ZnN6 [P21/c], +2% biaxial strain in the (001) plane, other dimensions held; rVV10; calculated band gap: 3.3 eV
NaSrInF₆ [P312], at 7.5 GPa; DFT-LDA; calculated band gap: 5.7 eV
CaMg2S3 [P-3m1]; HSE06 hybrid DFT; calculated band gap: 3.9 eV
K₃AuO₂ [Ibam]; revM11; calculated band gap: 8.3 eV
Rb₂HfFBr₅ [I4mm]; DD-RSH-CAM; calculated band gap: 6.2 eV
SnPtS₄ [P-3m1]; HSE06+D3(BJ); calculated band gap: 1.6 eV
Cd₅SSe₃Te [R3m], at 8 GPa; optB86b-vdW (remark: doubtful: the gap is so narrow that the bands may be crossed or inverted); calculated band gap: 0.1 eV
BaCa₃Sn₈ [R32]; HSE06 hybrid DFT; calculated band gap: 0.0 eV